First-principles data

| Compound | Symmetry | Theory | Result |
|---|---|---|---|
| Y5PtGa2 | Pbam, no. 55 | r2SCAN | Fermi-level DOS including spin-orbit effects 0.65 per eV per atom |
| TiMo6 | R-3m, no. 166 | r2SCAN | L* 82; color coordinate a* 0.00; b* value 2; CIELAB chroma C* 2 |
| Ba4Ir6O19 | I23, no. 197 | r2SCAN | average partial charge on barium by Bader partitioning 1.64 e; average partial charge on iridium by Bader partitioning 2.06 e; average partial charge on oxygen by Bader partitioning -1.00 e |
| CaInBi | Cmcm, no. 63 | r²SCAN+rVV10 | DOS-weighted average of E − EF over occupied Bi 6p states -2.50 eV |
| C6H3KN8O9 | P-1, no. 2 | r²SCAN+rVV10 | a-axis hole effective mass 3.1 mₑ |
| Ca2Au4InGe3 | P-4m2, no. 115 | r2SCAN | cell volume per atom 21 Å³ per atom |
| Ca2Mn(BO3)2 | P-1 | r²SCAN+U | m*h (8° off [101]) 13 mₑ; m*h (23° off [011]) 33 mₑ |
| C12H18BBrN3P | P-1 | r²SCAN+rVV10 | average Bader volume of C 10.5 Å³; average Bader volume of H 7.6 Å³; average Bader volume of B 4.1 Å³; average Bader volume of P 10.5 Å³; average Bader volume of N 12.5 Å³; average Bader volume of Br 37.0 Å³ |